Q: What does DFT-PBEsol give for rhombohedral ordered Ge₁.₅Si₁.₅N₄ (R3, No. 146) (+1.5% (0001) biaxial strain)?
A: The strain energy per atom is 7.275 meV atom⁻¹ and the average of the two in-plane principal stresses (tension taken as positive) is 7.392 GPa.

Task: estimate the DFT-PBEsol result for Pu2InGe (P4/mmm) (remark: not the ground state).
Answer: ρ 12.50 g/cm^3, nearest-neighbor distance averaged over all atoms 3.156 Å, length of lattice vector a 4.463 Å, c 4.506 Å and mean Ge-site bond distance (CN = 12) 3.166 Å

Task: estimate the rMS-RPBEl result for orthorhombic Ag₅Al₄ (Immm, No. 71).
Answer: mean density of states in a window of roughly ±0.2 eV centred on EF 0.348 states/eV per atom

Q: What does DFT-PBEsol give for orthorhombic Hf₁₁Ru (Immm, No. 71) (-3.6% (010) biaxial strain)?
A: The V/N is 20.3 A^3/atom.

Q: What does DFT-r2SCAN give for tetragonal LaNiO₃ (P4/mbm, No. 127)?
A: The magnetic moment per atom is 0.20 μ_B/atom.

Q: What does DFT-r2SCAN give for Sr2YO3 (P-3m1) (P-3m1 order with 17% unlike pairs)?
A: The V/N is 15.8 A^3/atom.

Q: What does DFT-HSE06 give for tetragonal UIr₂Ge₂ (I4/mmm, No. 139) (+1% (001) biaxial strain) (remark: not the ground state)?
A: The calculated E_gap is 0.00 eV.

Q: What does r²SCAN+D4 give for trigonal Lu₃Cu₃SeS₅ (P31m, No. 157)?
A: The direction-averaged hole mass mh (harmonic mean) is 0.528 m₀.